DFT results

Compound  Space group  Theory  Theoretical min. direct gap [eV]  Theoretical fundamental gap including spin–orbit effects [eV]  Theoretical spin-orbit-corrected direct band-gap energy [eV]
monoclinic thallium silver zirconium sulfide (Tl<sub>2</sub>Ag<sub>2</sub>ZrS<sub>4</sub>)  No. 12  HSE06  1.52  1.44  1.52